Calculated properties

r2SCAN meta-GGA gives KScTi₂O₆ (P4/mmm) (remark: doubtful) an effective mass of electrons of 0.62 m₀.